Computed values

AlSiO₃(101̄0) slab [P3̄1m], slab thickness = 16.4 Å; rev-vdW-DF2 (remark: doubtful: it includes the strain energy of another functional's geometry); surface energy σ: 1.58 J m-2